crystal & case & method & remark & r(O–O) [Å] & largest harmonic vibrational wavenumber with only the defect atoms free to move [cm^-1] & Bader charge averaged over those O atoms [e] \\
\hline
an interstitial O2 molecule in amorphous InGaZnO4 & charge -1, as a superoxide ion, with O bonded to no metal, and O bonded to In at 2.30 Å, In at 2.38 Å & r2SCAN & a learned potential made the glass & 1.322 & 1161 & -0.42 \\